formula, space group, functional, calculated band gap Eg [eV]
cubic Lu-Mg compound LuMg, Fd-3m, r2SCAN, 0.00
tetragonal Ba-Sr-Ca compound BaSrCa2, P4/mmm, r2SCAN, 0.00